Calculated properties

Task: estimate the r2SCAN result for Ba2RuF8(20-1) surface (space group C2/m, No. 12) (top layer F, then F and Ba).
Answer: γ_surf 0.31 J/m²

Q: What does r²SCAN+rVV10 give for Rb2PdI6(110) surface (space group Fm-3m, No. 225) (top layer 2 I, then Rb2PdI2)?
A: The γ_surf is 0.20 J/m².

Task: estimate the r2SCAN result for Pd2In(001) surface (space group Pnma, No. 62) (top layer Pd, then In).
Answer: γ_surf 1.33 J/m²

Task: estimate the r2SCAN result for ScRu3C(110) surface (space group Pm-3m, No. 221) (top layer a half-occupied layer of Ru, then ScRuC).
Answer: γ_surf 2.67 J/m²

Q: What does r2SCAN give for L12 LaPd3(110) surface (space group Pm-3m, No. 221) (top layer a half-occupied layer of Pd, then LaPd)?
A: The γ_surf is 1.35 J/m².

Task: estimate the r2SCAN result for MgTi2O2(PO4)2(100) surface (space group P21/c, No. 14) (top layer a half-occupied layer of Mg, then O).
Answer: γ_surf 1.09 J/m²

Task: estimate the r²SCAN+rVV10 result for the (112) surface of In2AsP (space group P-4m2) (ending in In2AsP over In2AsP).
Answer: γ_surf 0.76 J/m²

Q: What does r2SCAN give for V2C(001) surface (space group Pnma, No. 62) (top layer V, then a half-occupied layer of V and C)?
A: The γ_surf is 3.53 J/m².

Task: estimate the r2SCAN result for Ba2CaSi4B2O14(101) surface (space group I-42m, No. 121) (top layer SiO, then O).
Answer: γ_surf 1.14 J/m²

Q: What does r2SCAN give for Ba4Mg(CN2)4F2(100) surface (space group P21/c, No. 14) (top layer N, then C)?
A: The γ_surf is 0.57 J/m².

Q: What does r2SCAN give for the (110) surface of beta-Ti3Au (space group Pm-3n) (ending in half a plane of Au over Ti)?
A: The γ_surf is 2.31 J/m².

Q: What does r2SCAN give for YP5(10-1) surface (space group P21/m, No. 11) (top layer P, then YP2)?
A: The γ_surf is 0.79 J/m².

Task: estimate the r2SCAN result for Sr2CaO3(21-32) surface (space group P-3m1, No. 164) (top layer Sr2CaO3, then Sr2CaO3).
Answer: γ_surf 1.01 J/m²

Q: What does r2SCAN give for BaMg4Sn2(100) surface (space group P42/mnm, No. 136) (top layer Sn, then Mg)?
A: The γ_surf is 0.73 J/m².

Task: estimate the r²SCAN+rVV10 result for NaCl-type LaAs(110) surface (top layer LaAs, then LaAs).
Answer: γ_surf 1.38 J/m²

Task: estimate the r2SCAN result for Sr3Ga3Ge2NbO14(10-10) surface (space group P321, No. 150) (top layer O, then Sr).
Answer: γ_surf 0.98 J/m²

Q: What does r²SCAN+rVV10 give for the (010) surface of Sr3Pd2Sb4 (space group C2/m) (ending in Sr3Pd2Sb4 over Sr3Pd2Sb4)?
A: The γ_surf is 0.85 J/m².

Task: estimate the r2SCAN result for TiO(10-10) surface (space group P-62m, No. 189) (top layer a half-occupied layer of TiO, then Ti).
Answer: γ_surf 2.29 J/m²

Task: estimate the r2SCAN result for the (103) surface of rorisite (CaClF) (space group P4/nmm) (ending in CaCl over F).
Answer: γ_surf 0.47 J/m²

Q: What does r2SCAN give for the (001) surface of CaIr2Ge2 (space group I4/mmm) (ending in half a plane of Ca over Ge)?
A: The γ_surf is 1.03 J/m².

Task: estimate the r2SCAN result for the (010) surface of Na2Cu5Si4O14 (space group P-1) (ending in Cu over CuO).
Answer: γ_surf 0.89 J/m²

Q: What does r²SCAN+U give for a (010) slab of FeAlO(PO4) (space group P21/c, No. 14) (top layer O, then AlO2)?
A: The γ_surf is 1.35 J/m².

Task: estimate the r2SCAN result for Zr8C2N(001) surface (space group C2/m, No. 12) (top layer Zr4C, then N).
Answer: γ_surf 1.67 J/m²

Task: estimate the r2SCAN result for Y6S5(10-1) surface (space group C2/m, No. 12) (top layer Y6S5, then Y6S5).
Answer: γ_surf 0.72 J/m²

Task: estimate the r2SCAN result for wurtz-stannite Cu2MgSiS4(120) surface (top layer CuS, then Mg, S and S).
Answer: γ_surf 0.36 J/m²

Task: estimate the r2SCAN result for AgSbTeO6(0001) surface (space group P-31c, No. 163) (top layer a half-occupied layer of Ag, then 3 O).
Answer: γ_surf 0.35 J/m²

Task: estimate the r2SCAN result for Mo2C(010) surface (space group Pbcn, No. 60) (top layer Mo2C, then Mo2C).
Answer: γ_surf 3.09 J/m²

Q: What does r²SCAN+rVV10 give for SbAs3Se6(10-2) surface (space group P21/m, No. 11) (top layer Se, then Sb)?
A: The γ_surf is 0.20 J/m².

Task: estimate the r2SCAN result for ScCrN2(10-11) surface (space group R-3m, No. 166) (top layer a half-occupied layer of N, then a half-occupied layer of Cr, a half-occupied layer of N and Sc).
Answer: γ_surf 2.92 J/m²

Task: estimate the r2SCAN result for the (001) surface of ErGa (space group Cmcm) (ending in ErGa over ErGa).
Answer: γ_surf 1.43 J/m²

Task: estimate the r2SCAN result for ScRhGe(10-10) surface (space group P-62m, No. 189) (top layer Sc, then Ge).
Answer: γ_surf 2.11 J/m²

Q: What does r2SCAN give for MnU2N3(001) surface (space group Immm, No. 71) (top layer N, then U)?
A: The γ_surf is 1.61 J/m².